Simulation summary

reaction Ni(CH2CHCH2)(Cp)* → Ni(CH2CHCH)(Cp)* + H* on Al/Ni-terminated NiAl(110) precovered with 22.4 Ni per nm², 0.94 nm² surface supercell
functional: r2SCAN+rVV10//rev-vdW-DF2
remark: the same calculation in rev-vdW-DF2 missed its lab check on clean surfaces' barriers; the surface itself rearranges; may include the slab's own magnetism; the program warned about an electronic state; an adsorbate's ring lies on the surface, and has nearly left its metal; an adsorbed state may be short-lived; the layer rearranges into a higher form than its reference, and a lower one may exist; only an estimate, as no saddle converged
transition-state energy relative to the adsorbed reactant: 0.38 eV

HfZrO4 (space group Pc), F on O's site next to Y on Zr's site, polar orthorhombic phase, Hf and Zr in alternate (001) planes, charge +1, spin 1/2, on the O site with 1 Hf and 2 Zr at a mean 2.11 Å, about C1 symmetry, nucleus: Zr with 7 O at 1.99 to 2.27 Å, 3.11 Å from the atom with the most spin
functional: HSE06
remark: a lower, rearranged state exists
e²qQ/h (⁹¹Zr): 24.9 MHz
quadrupolar asymmetry parameter η$_Q$: 0.70
spin-up minus spin-down electron count in the atom's Voronoi cell: -0.006 electrons
N$_s$↑ − N$_s$↓ in the atom's PAW sphere: -0.001 electrons
N$_d$↑ − N$_d$↓ in the atom's PAW sphere: -0.004 electrons